Relaxed structures from a DFT study of CHCCC adsorbed on Al/Ru-terminated RuAl(110)

They can include metastable forms and reference structures, such as a clean host or a free molecule. Learned potentials proposed many of the starting structures, and made any amorphous part.

A slab (Al32C4HRu32), relaxed in rev-vdW-DF2 with the first 32 atoms held:
69
Lattice="10.3674 0 0 -3.4558 9.7744 0 0 0 22.5" pbc="T T F"
Ru 0.864 1.222 6
Al 3.456 1.222 6
Ru 6.048 1.222 6
Al 8.639 1.222 6
Al 0 3.665 6
Ru 2.592 3.665 6
Al 5.184 3.665 6
Ru 7.776 3.665 6
Ru -0.864 6.109 6
Al 1.728 6.109 6
Ru 4.32 6.109 6
Al 6.912 6.109 6
Al -1.728 8.553 6
Ru 0.864 8.553 6
Al 3.456 8.553 6
Ru 6.048 8.553 6
Al 0 0 8.116
Ru 2.592 0 8.116
Al 5.184 0 8.116
Ru 7.776 0 8.116
Ru -0.864 2.444 8.116
Al 1.728 2.444 8.116
Ru 4.32 2.444 8.116
Al 6.912 2.444 8.116
Al -1.728 4.887 8.116
Ru 0.864 4.887 8.116
Al 3.456 4.887 8.116
Ru 6.048 4.887 8.116
Ru -2.592 7.331 8.116
Al 0 7.331 8.116
Ru 2.592 7.331 8.116
Al 5.184 7.331 8.116
Ru 0.845 1.215 10.186
Ru 6.038 1.218 10.211
Al 8.621 1.21 10.218
Al 5.201 3.648 10.196
Al -0.02 3.672 10.202
Ru 2.586 3.66 10.238
Ru 7.774 3.667 10.192
Ru -0.852 6.118 10.211
Al 1.729 6.114 10.249
Ru 4.336 6.119 10.189
Al 6.931 6.125 10.211
Al 3.449 8.544 10.204
Al -1.728 8.573 10.225
Ru 0.864 8.555 10.233
Ru 6.042 8.552 10.206
Al 3.456 1.221 10.257
Al 1.532 2.441 12.245
Al 3.687 4.841 12.199
Al 10.321 0.028 12.344
Al 6.902 2.381 12.343
Ru 9.408 2.465 12.286
Ru 6.156 4.858 12.274
Al -1.71 4.95 12.332
Ru -2.596 7.384 12.304
Al -0.05 7.405 12.308
Al 1.745 9.718 12.319
Ru 4.29 9.702 12.3
Ru 2.569 0.118 12.425
Ru 4.379 2.409 12.448
Ru 0.8 4.896 12.388
Al 5.199 7.293 12.351
Ru 2.579 7.229 12.46
C 2.332 5.639 13.602
C 2.884 1.731 13.825
C 2.995 3.126 13.839
C 2.304 4.326 13.901
H 2.886 1.13 14.752

A slab (Al32C4HRu32), relaxed in rev-vdW-DF2 with the first 32 atoms held:
69
Lattice="10.3674 0 0 -3.4558 9.7744 0 0 0 22.5" pbc="T T F"
Ru 0.864 1.222 6
Al 3.456 1.222 6
Ru 6.048 1.222 6
Al 8.639 1.222 6
Al 0 3.665 6
Ru 2.592 3.665 6
Al 5.184 3.665 6
Ru 7.776 3.665 6
Ru -0.864 6.109 6
Al 1.728 6.109 6
Ru 4.32 6.109 6
Al 6.912 6.109 6
Al -1.728 8.553 6
Ru 0.864 8.553 6
Al 3.456 8.553 6
Ru 6.048 8.553 6
Al 0 0 8.116
Ru 2.592 0 8.116
Al 5.184 0 8.116
Ru 7.776 0 8.116
Ru -0.864 2.444 8.116
Al 1.728 2.444 8.116
Ru 4.32 2.444 8.116
Al 6.912 2.444 8.116
Al -1.728 4.887 8.116
Ru 0.864 4.887 8.116
Al 3.456 4.887 8.116
Ru 6.048 4.887 8.116
Ru -2.592 7.331 8.116
Al 0 7.331 8.116
Ru 2.592 7.331 8.116
Al 5.184 7.331 8.116
Ru 0.885 1.245 10.194
Al 3.471 1.222 10.214
Ru 6.056 1.227 10.226
Al 8.628 1.229 10.231
Al -0.011 3.674 10.195
Ru 2.591 3.67 10.199
Al 5.176 3.671 10.223
Ru 7.774 3.655 10.227
Ru -0.868 6.113 10.221
Al 1.729 6.108 10.229
Ru 4.315 6.108 10.2
Al 6.916 6.095 10.214
Al -1.71 8.54 10.247
Ru 6.033 8.524 10.194
Ru 0.859 8.554 10.22
Al 3.444 8.561 10.196
Al 10.336 0.021 12.046
Al 1.728 2.43 12.327
Ru 4.278 2.436 12.305
Al 6.844 2.491 12.35
Ru 0.826 4.827 12.296
Al 3.429 4.906 12.347
Ru 6.04 4.929 12.306
Al 0.076 7.277 12.334
Al 5.196 7.336 12.327
Ru 2.636 7.385 12.296
Al 5.162 0.02 12.368
Ru 7.748 0.037 12.431
Ru 9.46 2.458 12.432
Al 8.613 4.902 12.368
Ru -2.553 7.347 12.433
Ru -0.865 9.732 12.433
C -2.406 9.033 13.632
C 9.348 0.723 13.784
C 8.218 1.52 13.926
C -3.389 9.729 14.189
H 7.741 1.853 14.852

A slab (Al32C4HRu32), relaxed in rev-vdW-DF2 with the first 32 atoms held:
69
Lattice="10.3674 0 0 -3.4558 9.7744 0 0 0 22.5" pbc="T T F"
Ru 0.864 1.222 6
Al 3.456 1.222 6
Ru 6.048 1.222 6
Al 8.639 1.222 6
Al 0 3.665 6
Ru 2.592 3.665 6
Al 5.184 3.665 6
Ru 7.776 3.665 6
Ru -0.864 6.109 6
Al 1.728 6.109 6
Ru 4.32 6.109 6
Al 6.912 6.109 6
Al -1.728 8.553 6
Ru 0.864 8.553 6
Al 3.456 8.553 6
Ru 6.048 8.553 6
Al 0 0 8.116
Ru 2.592 0 8.116
Al 5.184 0 8.116
Ru 7.776 0 8.116
Ru -0.864 2.444 8.116
Al 1.728 2.444 8.116
Ru 4.32 2.444 8.116
Al 6.912 2.444 8.116
Al -1.728 4.887 8.116
Ru 0.864 4.887 8.116
Al 3.456 4.887 8.116
Ru 6.048 4.887 8.116
Ru -2.592 7.331 8.116
Al 0 7.331 8.116
Ru 2.592 7.331 8.116
Al 5.184 7.331 8.116
Ru 0.869 1.225 10.22
Ru 6.058 1.226 10.209
Al 8.651 1.226 10.221
Al -0.004 3.675 10.224
Ru 2.596 3.669 10.219
Al 5.174 3.668 10.219
Ru 7.773 3.669 10.209
Ru -0.859 6.115 10.206
Al 1.733 6.098 10.173
Ru 4.319 6.111 10.226
Al 6.924 6.116 10.223
Ru 0.838 8.525 10.167
Al 3.473 8.542 10.241
Al -1.749 8.555 10.204
Ru 6.036 8.561 10.226
Al 3.437 1.242 10.256
Al 1.645 9.695 12.075
Al 1.673 2.519 12.308
Ru 9.485 2.466 12.307
Ru 6.101 4.853 12.299
Ru 0.931 4.978 12.291
Al 5.259 7.277 12.313
Ru -2.553 7.382 12.314
Al -0.01 7.366 12.349
Al 10.356 0.023 12.352
Al 6.903 2.417 12.361
Al -1.683 4.917 12.354
Al 3.526 4.859 12.361
Ru 2.61 7.3 12.435
Ru 4.308 9.761 12.437
Ru 2.585 0.049 12.458
Ru 4.296 2.422 12.462
C 2.927 8.779 13.629
C 6.18 0.339 13.905
C 5.026 1.126 13.884
C 3.626 1.038 13.983
H 3.058 1.25 14.9

A slab (Al32C4HRu32), relaxed in rev-vdW-DF2 with the first 32 atoms held:
69
Lattice="10.3674 0 0 -3.4558 9.7744 0 0 0 22.5" pbc="T T F"
Ru 0.864 1.222 6
Al 3.456 1.222 6
Ru 6.048 1.222 6
Al 8.639 1.222 6
Al 0 3.665 6
Ru 2.592 3.665 6
Al 5.184 3.665 6
Ru 7.776 3.665 6
Ru -0.864 6.109 6
Al 1.728 6.109 6
Ru 4.32 6.109 6
Al 6.912 6.109 6
Al -1.728 8.553 6
Ru 0.864 8.553 6
Al 3.456 8.553 6
Ru 6.048 8.553 6
Al 0 0 8.116
Ru 2.592 0 8.116
Al 5.184 0 8.116
Ru 7.776 0 8.116
Ru -0.864 2.444 8.116
Al 1.728 2.444 8.116
Ru 4.32 2.444 8.116
Al 6.912 2.444 8.116
Al -1.728 4.887 8.116
Ru 0.864 4.887 8.116
Al 3.456 4.887 8.116
Ru 6.048 4.887 8.116
Ru -2.592 7.331 8.116
Al 0 7.331 8.116
Ru 2.592 7.331 8.116
Al 5.184 7.331 8.116
Ru 0.841 1.244 10.215
Al 3.446 1.208 10.201
Ru 6.042 1.22 10.225
Al 8.623 1.184 10.213
Al 0.04 3.701 10.241
Ru 2.612 3.668 10.218
Al 5.203 3.678 10.208
Ru -0.866 6.116 10.232
Al 1.728 6.111 10.195
Ru 4.313 6.115 10.201
Al 6.908 6.095 10.2
Al 3.449 8.549 10.184
Ru 6.037 8.541 10.216
Al -1.723 8.566 10.206
Ru 0.868 8.553 10.21
Ru 7.817 3.639 10.257
Ru 2.594 0.015 12.304
Ru -0.778 2.37 12.342
Al 1.741 2.448 12.321
Ru 4.272 2.458 12.285
Al 6.785 2.489 12.334
Al 3.449 4.913 12.344
Ru 6.027 4.93 12.302
Al 8.609 4.94 12.345
Al 5.155 7.348 12.347
Ru 7.743 7.331 12.284
Al -0.011 7.368 12.345
Ru 2.591 7.351 12.286
Al -3.417 9.717 12.31
Al 5.167 0.005 12.36
Ru 7.765 0.025 12.427
Ru 0.861 4.925 12.432
C 8.143 1.413 13.733
C -0.957 3.58 14.123
C -0.282 4.747 14.15
C 8.64 2.494 14.317
H -0.285 5.431 15.008
